crystal; system; functional; remark; result
bare Mo(110); "MoF6 adsorbed on a full inhibitor layer of pyridine (bound by pyridine → C5H4N* + ½ H2; 4.6 per nm²), less one molecule per cell,, 1.54 nm² cell"; transition-state theory on rev-vdW-DF2//r²SCAN+rVV10; "not checked against measurements; the inhibitors move aside, over an unknown barrier; with estimated vibrations"; "activation energy of non-dissociative desorption at 400 °C (Arrhenius) 2.08 eV; log10 k_des (k_des in s⁻¹) for desorption of the intact molecule at 250 °C -3.8; log10 k_des (k_des in s⁻¹) for desorption of the intact molecule at 400 °C 0.7; log10 k_des (k_des in s⁻¹) for desorption of the intact molecule at 550 °C 3.5"
pristine TiN(100); "Mo(CO)6 adsorbed on a full inhibitor layer of ethanol (bound by EtOH → C2H5O* + ½ H2; 6.7 per nm²), less one molecule per cell,, 1.78 nm² supercell"; transition-state theory on optB88-vdW//r²SCAN+rVV10; "not checked against measurements; with estimated vibrations"; "activation energy of non-dissociative desorption at 250 °C (Arrhenius) 0.59 eV; log10 k_des (k_des in s⁻¹) for desorption of the intact molecule at 150 °C 9.3; log10 k_des (k_des in s⁻¹) for desorption of the intact molecule at 250 °C 10.7; log10 k_des (k_des in s⁻¹) for desorption of the intact molecule at 350 °C 11.6"
amorphous HfO2 with 6.7 F per nm²; "tricarbonyl(trimethylenemethane)ruthenium adsorbed on a full inhibitor layer of aniline (bound by aniline → aniline*; 3.3 per nm²), 1.19 nm² cell"; transition-state theory on ωB97M-V//r²SCAN+rVV10; "not checked against measurements; one patch of a glass that a learned potential made; the slab has a lower form; with estimated vibrations"; "activation energy of non-dissociative desorption at 250 °C (Arrhenius) 0.57 eV; log10 k_des (k_des in s⁻¹) for desorption of the intact molecule at 150 °C 10.7; log10 k_des (k_des in s⁻¹) for desorption of the intact molecule at 250 °C 12.0; log10 k_des (k_des in s⁻¹) for desorption of the intact molecule at 350 °C 12.9"
clean Ru(0001) surface; "bis(cyclopentadienyl)cobalt adsorbed on a full inhibitor layer of butanethiol (bound by BuSH → C4H9S* + ½ H2; 5.7 per nm²), less one molecule per cell,, 1.57 nm² supercell"; transition-state theory on optB88-vdW//r²SCAN+rVV10; "not checked against measurements; with estimated vibrations"; "activation energy of non-dissociative desorption at 250 °C (Arrhenius) 0.55 eV; log10 k_des (k_des in s⁻¹) for desorption of the intact molecule at 150 °C 9.9; log10 k_des (k_des in s⁻¹) for desorption of the intact molecule at 250 °C 11.1; log10 k_des (k_des in s⁻¹) for desorption of the intact molecule at 350 °C 12.0"
α-cristobalite SiO2(101) with 4.9 Q³ silanols per nm²; Mo(CO)6 adsorbed, 1.63 nm² supercell; transition-state theory on r²SCAN+rVV10; not checked against measurements; "activation energy of non-dissociative desorption at 250 °C (Arrhenius) 0.44 eV; log10 of the prefactor of molecular desorption in s⁻¹ at 250 °C 16.7; log10 k_des (k_des in s⁻¹) for desorption of the intact molecule at 150 °C 11.4; log10 k_des (k_des in s⁻¹) for desorption of the intact molecule at 250 °C 12.4; log10 k_des (k_des in s⁻¹) for desorption of the intact molecule at 350 °C 13.1"
amorphous MoO3 with 4.1 OH/nm² (model of the native oxide on Mo); "tetrakis(dimethylamido)hafnium adsorbed on a full inhibitor layer of bis(dimethylamino)dimethylsilane (bound by SiMe2(NMe2)2 + H* → SiC4H12N* + C2H7N; 2.0 per nm²), 1.46 nm² supercell"; transition-state theory on rev-vdW-DF2//r²SCAN+rVV10; "not checked against measurements; one patch of a glass that a learned potential made; with estimated vibrations"; "activation energy of non-dissociative desorption at 250 °C (Arrhenius) 0.79 eV; log10 k_des (k_des in s⁻¹) for desorption of the intact molecule at 150 °C 11.0; log10 k_des (k_des in s⁻¹) for desorption of the intact molecule at 250 °C 12.8"
OH-terminated hexagonal La2O3(0001) at a coverage of 10.0 OH nm⁻²; "bis(ethylcyclopentadienyl)ruthenium adsorbed on a full inhibitor layer of aniline (bound by aniline + OH* → C6H6N* + H2O; 3.3 per nm²), 1.20 nm² supercell"; transition-state theory on rev-vdW-DF2//r²SCAN+rVV10; "not checked against measurements; the slab has a lower form; the surface has many forms, and lower ones may exist; with estimated vibrations"; "activation energy of non-dissociative desorption at 250 °C (Arrhenius) 0.58 eV; log10 k_des (k_des in s⁻¹) for desorption of the intact molecule at 150 °C 11.3; log10 k_des (k_des in s⁻¹) for desorption of the intact molecule at 250 °C 12.6"
NH2/NH-terminated amorphous Si3N4 (4.3 NH2/nm², 4.3 NH/nm²); "tricarbonyl(trimethylenemethane)ruthenium adsorbed on a full inhibitor layer of phenol (bound by phenol → C6H5O* + H*; 1.7 per nm²), 1.16 nm² supercell"; transition-state theory on r²SCAN+rVV10; "not checked against measurements; one patch of a glass that a learned potential made; the slab has a lower form; with estimated vibrations"; "activation energy of non-dissociative desorption at 250 °C (Arrhenius) 0.65 eV; log10 of the prefactor of molecular desorption in s⁻¹ at 250 °C 17.6; log10 k_des (k_des in s⁻¹) for desorption of the intact molecule at 150 °C 9.8; log10 k_des (k_des in s⁻¹) for desorption of the intact molecule at 250 °C 11.3; log10 k_des (k_des in s⁻¹) for desorption of the intact molecule at 350 °C 12.3"
bare W(110); "(cyclopentadienyl)tris(dimethylamido)hafnium adsorbed on a full inhibitor layer of (dimethylamino)dimethyl(octyl)silane (bound by SiMe2(nOct)(NMe2) → SiC11H26N* + CH3*; 1.3 per nm²), less one molecule per cell,, 1.48 nm² cell"; transition-state theory on r²SCAN+rVV10; "not checked against measurements; the inhibitors move aside, over an unknown barrier; with estimated vibrations"; "activation energy of non-dissociative desorption at 250 °C (Arrhenius) 2.22 eV; log10 of the prefactor of molecular desorption in s⁻¹ at 250 °C 24.0; log10 k_des (k_des in s⁻¹) for desorption of the intact molecule at 150 °C -2.4; log10 k_des (k_des in s⁻¹) for desorption of the intact molecule at 250 °C 2.7; log10 k_des (k_des in s⁻¹) for desorption of the intact molecule at 350 °C 6.1"
bare cubic TaN(100), distorted; "MoCl5 adsorbed on a full inhibitor layer of bis(dimethylamino)dimethylsilane (bound by SiMe2(NMe2)2 → SiC4H12N* + C2H6N*; 1.3 per nm²), less one molecule per cell,, 1.54 nm² cell"; transition-state theory on r²SCAN+rVV10; "not checked against measurements; its electronic state is in doubt; the ideal slab's distortion is peculiar to this cell; with estimated vibrations"; "activation energy of non-dissociative desorption at 400 °C (Arrhenius) 8.26 eV; log10 of the prefactor of molecular desorption in s⁻¹ at 400 °C 19.6; log10 k_des (k_des in s⁻¹) for desorption of the intact molecule at 250 °C -60.0; log10 k_des (k_des in s⁻¹) for desorption of the intact molecule at 400 °C -42.2; log10 k_des (k_des in s⁻¹) for desorption of the intact molecule at 550 °C -31.0"
bare C54-TiSi2(001) slab; "tetrakis(dimethylamido)hafnium adsorbed on a full inhibitor layer of acetic acid (bound by AcOH → C2H3O2* + H*; 3.2 per nm²), less one molecule per cell,, 1.57 nm² supercell"; transition-state theory on optB88-vdW//r²SCAN+rVV10; "not checked against measurements; the slab has a lower form; with estimated vibrations"; "activation energy of non-dissociative desorption at 250 °C (Arrhenius) 2.21 eV; log10 k_des (k_des in s⁻¹) for desorption of the intact molecule at 150 °C -2.2; log10 k_des (k_des in s⁻¹) for desorption of the intact molecule at 250 °C 2.8; log10 k_des (k_des in s⁻¹) for desorption of the intact molecule at 350 °C 6.3"
bare Cu(111); "AlCl3 adsorbed on a full inhibitor layer of aniline (bound by aniline → C6H6N* + ½ H2; 5.4 per nm²), less one molecule per cell,, 1.48 nm² cell"; transition-state theory on rev-vdW-DF2//r²SCAN+rVV10; "not checked against measurements; it binds more strongly between the inhibitors; rates may be too high at low temperature; with estimated vibrations"; "activation energy of non-dissociative desorption at 250 °C (Arrhenius) 0.79 eV; log10 k_des (k_des in s⁻¹) for desorption of the intact molecule at 150 °C 7.0; log10 k_des (k_des in s⁻¹) for desorption of the intact molecule at 250 °C 8.8; log10 k_des (k_des in s⁻¹) for desorption of the intact molecule at 350 °C 10.0"